Computed values

Task: estimate the r2SCAN ΔSCF on r2SCAN+rVV10 geometries result for an N atom (in C4H13N2Si; bonded to 2 C and Si; accepting an H bond from N; one of 2 alike) of the adsorbed product of the step N-H* + SiH(NMe2)3 → N-SiH(NMe2)2* + HNMe2 on TiN(111) with a full NH adlayer extending the nitrogen sublattice (coverage 1.08 per nm²) (remark: not checked against measurements; an idealized termination; the product may have lower forms).
Answer: initial-state part of the N 1s shift (relative to N bonded to 2 C and Si in gaseous SiH(NMe2)3, after adding the adsorbate-free surface's work function) -0.38 eV